Computed values

amorphous 1:3:2 indium-gallium-zinc oxide, Zn atom (neighbours O at 2.01, 2.02, 2.07, 2.13 and 2.25 Å; nearest metal Zn at 2.68 Å), defect-free quenched configuration #4
functional: LAK ΔSCF on r²SCAN geometries
remark: not checked against measurements; a learned potential made the glass
ΔBE(Zn 2p) relative to the Zn mean in the defect-free film: -0.19 eV

amorphous In-Ga-Zn oxide (In:Ga:Zn = 3:1:2), metal atom (of those within 4 Å) whose 1s level changes most at interstitial H (charge +1)
functional: r²SCAN ΔSCF
remark: not checked against measurements; a learned potential made the glass; without the cell's charged background, about 0.2 eV higher per unit of positive charge; some sites include a lasting rearrangement of the glass
Zn 2p core-level shift (CLS) averaged over 6 Zn sites and referenced to the mean Zn binding energy in the defect-free film: 0.17 eV
lowest shift in Zn 2p core-electron binding energy (ΔCEBE) among 6 zinc sites, measured from the zinc mean in the defect-free film: -0.49 eV
Zn 2p binding energy minus its mean over Zn atoms in the defect-free film, highest of 6 sites where the atom in question is Zn: 0.48 eV

amorphous InGaZnO4 (cooled at 270 K/ps), Zn atom (neighbours O at 1.85, 1.88, 2.08 and 2.09 Å; nearest metal In at 3.10 Å; 2.75 Å from the defect) at interstitial H (charge +1; as a hydroxyl; nearest metals In at 2.4 Å, In at 2.6 Å, Zn at 2.8 Å, Zn at 2.8 Å and Ga at 2.8 Å)
functional: HSE06 ΔSCF on r²SCAN geometries
remark: not checked against measurements; a learned potential made the glass; without the cell's charged background, about 0.2 eV higher per unit of positive charge
ΔBE(Zn 2p) relative to the Zn mean in the defect-free film: -0.05 eV

amorphous ternary oxide containing indium and zinc in a mole ratio of 1 to 2, Zn atom (neighbours O at 1.91, 1.94 and 1.95 Å; H at 1.70 Å; nearest metal In at 2.87 Å; 1.7 Å from the defect) at an O vacancy holding one H (charge -1; as H on metal; the missing O was bonded to 2 In and 2 Zn; nearest metals Zn at 1.9 Å, Zn at 2.0 Å, In at 2.2 Å, In at 2.4 Å and Zn at 3.3 Å)
functional: LAK ΔSCF on r²SCAN geometries
remark: not checked against measurements; a learned potential made the glass; it may ionize in a larger cell; metals trap two of the electrons, and in HSE06 such forms are almost never as stable as charge +1; without the cell's charged background, about 0.2 eV higher per unit of positive charge
ΔBE(Zn 2p) relative to the Zn mean in the defect-free film: 0.12 eV

zincite (zinc monoxide), complex formed by an O-site vacancy and a Cu-on-Zn substitution, charge +1, atom: Zn with 3 O at 1.89 to 1.90 Å, 2.4 Å from the defect
functional: PBEsol ΔSCF on r²SCAN geometries
remark: such values missed their lab check, which had only other elements
Zn 2p XPS chemical shift relative to the defect-free host: 1.18 eV

amorphous ternary oxide containing indium and zinc in a mole ratio of 1 to 3, Zn atom (neighbours O at 1.96, 2.01 and 2.03 Å; H at 1.67 Å; nearest metal Zn at 2.83 Å; 1.67 Å from the defect) at an O vacancy holding one H (charge +1; as H on metal; the missing O was bonded to 1 In and 3 Zn; nearest metals Zn at 1.9 Å, Zn at 1.9 Å, Zn at 2.5 Å, In at 2.7 Å and In at 3.3 Å)
functional: HSE06 ΔSCF on r²SCAN geometries
remark: not checked against measurements; a learned potential made the glass; the structure isn't a minimum in HSE06; without the cell's charged background, about 0.2 eV higher per unit of positive charge
ΔBE(Zn 2p) relative to the Zn mean in the defect-free film: 0.45 eV

amorphous 2:1:3 indium-gallium-zinc oxide, Zn atom (neighbours O at 1.96, 1.97, 1.97 and 1.98 Å; nearest metal Zn at 2.72 Å), defect-free quenched configuration #1
functional: r²SCAN ΔSCF
remark: not checked against measurements; a learned potential made the glass
ΔBE(Zn 2p) relative to the Zn mean in the defect-free film: 0.12 eV

amorphous Al2O3 film on amorphous InGa3Zn2O8, Zn atom (bonded to 1 H at 1.68 Å and 3 O at 1.92 to 2.06 Å; bonded to the added H; 0.3 Å into the amorphous InGa3Zn2O8 from the interface) at an O vacancy with added 2 H (charge +2; 0.9 Å into the amorphous InGa3Zn2O8 from the interface) in a stack
functional: HSE06 ΔSCF
remark: atoms' shifts narrowly missed their lab check; one small model of the interface; includes a wider rearrangement of the stack
EB(Zn 2p, with defect) − EB(Zn 2p, same atom without defect): 0.89 eV

amorphous In-Ga-Zn oxide (In:Ga:Zn = 5:1:6), Zn atom (neighbours O at 1.89, 1.95 and 2.05 Å; H at 1.67 Å; nearest metal In at 2.91 Å; 1.67 Å from the defect) at interstitial H (charge -1; as H on metal; nearest metals Zn at 1.7 Å, Zn at 1.8 Å, In at 2.6 Å, In at 2.9 Å and Ga at 3.0 Å)
functional: HSE06 ΔSCF on r²SCAN geometries
remark: not checked against measurements; a learned potential made the glass; usually not the lowest form at this charge; without the cell's charged background, about 0.2 eV higher per unit of positive charge
ΔBE(Zn 2p) relative to the Zn mean in the defect-free film: 0.09 eV

amorphous Ga-Zn oxide (Ga:Zn = 1:1), metal atom (of those within 4 Å) whose 1s level changes most at an O vacancy (charge +2)
functional: LAK ΔSCF on r²SCAN geometries
remark: not checked against measurements; a learned potential made the glass; without the cell's charged background, about 0.2 eV higher per unit of positive charge; some sites include a lasting rearrangement of the glass
Zn 2p core-level shift (CLS) averaged over 6 Zn sites and referenced to the mean Zn binding energy in the defect-free film: 0.44 eV
lowest shift in Zn 2p core-electron binding energy (ΔCEBE) among 6 zinc sites, measured from the zinc mean in the defect-free film: -0.01 eV
Zn 2p binding energy minus its mean over Zn atoms in the defect-free film, highest of 6 sites where the atom in question is Zn: 1.19 eV
avg. ΔBE(Zn 2p) (3 sites bonded to 3 O, vs. mean Zn BE of the defect-free film): 0.80 eV
avg. ΔBE(Zn 2p) (3 sites bonded to 4 O, vs. mean Zn BE of the defect-free film): 0.09 eV

amorphous Ga-Zn oxide (Ga:Zn = 1:2), Zn atom (neighbours O at 1.85, 1.94 and 2.09 Å; H at 1.83 Å; nearest metal Zn at 2.69 Å; 1.83 Å from the defect) at an O vacancy holding two H (charge +2; as one H on metal and a hydroxyl; the missing O was bonded to 1 Ga and 3 Zn; nearest metals Ga at 1.9 Å, Zn at 1.9 Å, Zn at 2.1 Å, Zn at 2.8 Å and Zn at 3.3 Å)
functional: r²SCAN ΔSCF
remark: not checked against measurements; a learned potential made the glass; without the cell's charged background, about 0.2 eV higher per unit of positive charge
ΔBE(Zn 2p) relative to the Zn mean in the defect-free film: 0.52 eV

amorphous 1:1:4 indium-gallium-zinc oxide, Zn atom (neighbours O at 1.93, 1.95 and 2.00 Å; H at 1.76 Å; nearest metal Zn at 3.08 Å; 1.76 Å from the defect) at an O vacancy holding one H (charge +1; as H on metal; the missing O was bonded to 1 In and 3 Zn; nearest metals Zn at 1.9 Å, Zn at 1.9 Å, Zn at 1.9 Å, In at 2.4 Å and Zn at 3.4 Å)
functional: r²SCAN ΔSCF
remark: not checked against measurements; a learned potential made the glass; without the cell's charged background, about 0.2 eV higher per unit of positive charge
ΔBE(Zn 2p) relative to the Zn mean in the defect-free film: 0.37 eV

amorphous ternary oxide containing gallium and zinc in a mole ratio of 1 to 5, Zn atom (neighbours O at 1.96, 2.02 and 2.15 Å; H at 1.62 Å; nearest metal Zn at 2.81 Å; 1.62 Å from the defect) at interstitial H (charge -1; as H on metal; nearest metals Zn at 1.6 Å, Zn at 1.7 Å, Zn at 2.2 Å, Zn at 2.8 Å and Zn at 3.2 Å)
functional: HSE06 ΔSCF on r²SCAN geometries
remark: not checked against measurements; a learned potential made the glass; usually not the lowest form at this charge; includes a lasting rearrangement of the glass; without the cell's charged background, about 0.2 eV higher per unit of positive charge
ΔBE(Zn 2p) relative to the Zn mean in the defect-free film: 0.45 eV

amorphous 2:1:2 indium-gallium-zinc oxide, Zn atom (with a share of the trapped electrons; neighbours O at 1.95, 2.00 and 2.09 Å; nearest metal Zn at 2.50 Å; 1.59 Å from the defect) at an O vacancy (charge 0; the missing O was bonded to 1 In, 1 Ga and 2 Zn; nearest metals Zn at 1.6 Å, Ga at 1.8 Å, Zn at 1.8 Å, In at 2.9 Å and Zn at 3.4 Å)
functional: HSE06 ΔSCF on r²SCAN geometries
remark: not checked against measurements; a learned potential made the glass
ΔBE(Zn 2p) relative to the Zn mean in the defect-free film: -0.26 eV

amorphous HfO2 film on amorphous In3GaZn2O8, Zn atom (bonded to 4 O at 1.96 to 2.02 Å; 2.2 Å from the defect's centre; 1.5 Å into the amorphous In3GaZn2O8 from the interface) at an O vacancy (charge +2; 1.6 Å into the amorphous In3GaZn2O8 from the interface) in a stack
functional: HSE06 ΔSCF
remark: atoms' shifts narrowly missed their lab check; one small model of the interface; includes a wider rearrangement of the stack
ΔEB(Zn 2p) referenced to the average line position inside the a-In3GaZn2O8 layer without the defect: 0.84 eV

amorphous 1:3:6 indium-gallium-zinc oxide, Zn atom (neighbours O at 1.96, 2.00 and 2.12 Å; H at 1.57 Å; nearest metal Zn at 2.73 Å; 1.57 Å from the defect) at an O vacancy holding two H (charge 0; as two H on metals; the missing O was bonded to 1 Ga and 3 Zn; nearest metals Zn at 2.0 Å, Zn at 2.1 Å, Ga at 2.6 Å, Zn at 2.8 Å and Zn at 3.3 Å)
functional: r²SCAN ΔSCF
remark: not checked against measurements; a learned potential made the glass
ΔBE(Zn 2p) relative to the Zn mean in the defect-free film: 0.76 eV

amorphous Ga-Zn oxide (Ga:Zn = 5:1), Zn atom (neighbours O at 1.90, 1.91 and 1.99 Å; nearest metal Zn at 2.94 Å; 2.82 Å from the defect) at interstitial H (charge +1; as a hydroxyl; nearest metals Zn at 2.4 Å, Ga at 2.6 Å, Ga at 2.6 Å, Zn at 2.8 Å and Zn at 2.8 Å)
functional: r²SCAN ΔSCF
remark: not checked against measurements; a learned potential made the glass; without the cell's charged background, about 0.2 eV higher per unit of positive charge
ΔBE(Zn 2p) relative to the Zn mean in the defect-free film: 0.62 eV

amorphous Al2O3 film on amorphous InGaZn4O7, Zn atom (bonded to 3 O at 1.86 to 1.94 Å; 3.4 Å from the defect's centre; 1.8 Å into the amorphous InGaZn4O7 from the interface) at an O vacancy with 2 N in place of 2 O beside it (charge +2; 1.2 Å into the amorphous Al2O3 from the interface) in a stack
functional: HSE06 ΔSCF
remark: atoms' shifts narrowly missed their lab check; one small model of the interface; includes a wider rearrangement of the stack
EB(Zn 2p, with defect) − EB(Zn 2p, same atom without defect): 0.54 eV

amorphous In-Ga-Zn oxide (In:Ga:Zn = 2:1:1), Zn atom (neighbours O at 1.91, 1.92, 1.94 and 2.04 Å; nearest metal Zn at 2.86 Å; 2.08 Å from the defect) at an O vacancy (charge +2; the missing O was bonded to 3 In and 1 Zn; nearest metals Zn at 2.1 Å, In at 2.2 Å, In at 2.8 Å, In at 2.9 Å and Ga at 3.1 Å)
functional: LAK ΔSCF on r²SCAN geometries
remark: not checked against measurements; a learned potential made the glass; includes a lasting rearrangement of the glass; without the cell's charged background, about 0.2 eV higher per unit of positive charge
ΔBE(Zn 2p) relative to the Zn mean in the defect-free film: 0.43 eV

amorphous 5:1:3 indium-gallium-zinc oxide, nearest metal to an H on metal at interstitial H (charge -1)
functional: r²SCAN ΔSCF
remark: not checked against measurements; a learned potential made the glass; without the cell's charged background, about 0.2 eV higher per unit of positive charge; some sites include a lasting rearrangement of the glass; most sites probably have a lower form
mean Zn 2p binding-energy shift of the 3 sites coordinated by 3 O and 1 H, referenced to the mean for Zn in the defect-free film: -0.08 eV
mean Zn 2p binding-energy shift of the 4 sites coordinated by 4 O and 1 H, referenced to the mean for Zn in the defect-free film: -0.15 eV

amorphous 4:1:1 indium-gallium-zinc oxide, Zn atom (neighbours O at 1.90, 1.96, 2.02 and 2.08 Å; nearest metal Ga at 2.93 Å; 3.48 Å from the defect) at interstitial H (charge +1; as a hydroxyl; nearest metals Zn at 2.3 Å, In at 2.6 Å, Ga at 2.7 Å, In at 2.7 Å and In at 2.9 Å)
functional: LAK ΔSCF on r²SCAN geometries
remark: not checked against measurements; a learned potential made the glass; includes a lasting rearrangement of the glass; without the cell's charged background, about 0.2 eV higher per unit of positive charge
ΔBE(Zn 2p) relative to the Zn mean in the defect-free film: 0.41 eV